Computed values

Compound; Symmetry; Method; Magnetic moment per atom [Bohr magnetons per atom]
V3TeI4Br3; P1, No. 1; r²SCAN+U+rVV10; 0.55
BaSr2RuO5; Immm, No. 71; DFT (r2SCAN); 0.00
RbCuPaS3; Cmcm, No. 63; r²SCAN+rVV10; 0.00
V5Rh6Zn; Immm, No. 71; DFT (r2SCAN); 0.00